crystal  space group  case  theory  result  expt.
orthorhombic BaThTi<sub>2</sub>O<sub>6</sub>  Pmc2<sub>1</sub>, #26  -  r2SCAN+U  density ρ 7.18 g cm⁻³; signed distance to the hull of all other phases (positive above) 35 meV per atom  -
PrRu3Si2  P6/mmm, no. 191  -  PBE  density ρ 8.28 g cm⁻³; signed distance to the hull of all other phases (positive above) 101 meV per atom; DOS at the Fermi level 1.01 per eV per atom  -
tetragonal AgCuBr<sub>2</sub>  P-42m, #111  -  r2SCAN+rVV10  density ρ 5.79 g cm⁻³; signed distance to the hull of all other phases (positive above) 74 meV per atom; cohesive energy 2.89 eV per atom  -
monoclinic Li<sub>2</sub>Mg<sub>2</sub>HfO<sub>5</sub>  C2/m, #12  -  r2SCAN  density ρ 5.48 g cm⁻³; cohesive energy 5.67 eV per atom  -
tetragonal RbCuF<sub>4</sub>  I4/mcm, #140  -  PBE  density ρ 3.30 g cm⁻³; signed distance to the hull of all other phases (positive above) -68 meV per atom; cohesive energy 3.43 eV per atom  -
NiCoO2  R-3m  -  r2SCAN  density ρ 6.73 g cm⁻³; signed distance to the hull of all other phases (positive above) 63 meV per atom; cohesive energy 4.89 eV per atom  -
cubic zirconium monohydride  Pm-3, #200  spin-paired calculation  r2SCAN  density ρ 6.14 g cm⁻³; cohesive energy 4.43 eV per atom; DOS at the Fermi level 0.21 per eV per atom  -
orthorhombic lead bromochloride  Imma, #74  -  r2SCAN+rVV10  density ρ 5.85 g cm⁻³; cohesive energy 3.18 eV per atom  -
tetragonal CsFe<sub>2</sub>F<sub>7</sub>  P4/mmm, #123  -  PBE  density ρ 3.80 g cm⁻³; signed distance to the hull of all other phases (positive above) 2 meV per atom; cohesive energy 4.22 eV per atom  -
ThGeTe  P4/nmm  -  r2SCAN+rVV10  density ρ 8.75 g cm⁻³; signed distance to the hull of all other phases (positive above) 44 meV per atom; cohesive energy 5.38 eV per atom; DOS at the Fermi level 0.20 per eV per atom  ThGeTe (tetragonal): density = 8.97 g/cm³ (powder, X-ray density)
K2Ca(CO3)2  R-3m  -  r2SCAN  density ρ 2.63 g cm⁻³; signed distance to the hull of all other phases (positive above) -18 meV per atom; cohesive energy 5.45 eV per atom  density = 2.61 g/cm³ (buetschliite)
rutile MnF2  P42/mnm  -  r2SCAN+U+rVV10  density ρ 3.94 g cm⁻³; signed distance to the hull of all other phases (positive above) -210 meV per atom  density = 3.98 g/cm³ (given as specific gravity)
monoclinic Cs<sub>4</sub>Ag<sub>2</sub>Te<sub>3</sub>  C2/c, #15  -  r2SCAN  density ρ 4.23 g cm⁻³; cohesive energy 2.60 eV per atom  -
cubic LuNi<sub>2</sub>Bi  F-43m, #216  -  r2SCAN  density ρ 11.72 g cm⁻³; signed distance to the hull of all other phases (positive above) 603 meV per atom; cohesive energy 3.90 eV per atom; DOS at the Fermi level 0.60 per eV per atom  -
orthorhombic SrAl<sub>2</sub>ThO<sub>6</sub>  Pmma, #51  -  r2SCAN  density ρ 7.24 g cm⁻³; cohesive energy 6.75 eV per atom  -
monoclinic cesium chromium trichloride  C2/c, #15  -  r2SCAN+rVV10  density ρ 3.57 g cm⁻³; signed distance to the hull of all other phases (positive above) -10 meV per atom; cohesive energy 3.58 eV per atom  -